Computed values

Compound  Space group  Case  Functional  Remark  Residual electrical resistivity [micro-ohm cm]  Concentration-normalised residual resistivity of the defects [μΩ cm per % of sites]
Nb3Al  Pm-3n  randomly placed Al vacancies, 6.2 per 100 lattice sites, or 25% of the Al sites, atoms at rest, averaged over directions  LDA + Kubo-Greenwood on PBEsol geometries  the lattice partly rebuilt itself on relaxing; not fully relaxed  80.8  13
NiAl  Pm-3m  randomly placed Mg atoms on Al sites, 11.8 per 100 lattice sites, or 24% of the Al sites, atoms at rest, averaged over directions  r²SCAN + Kubo-Greenwood on PBEsol geometries  -  6.4  0.54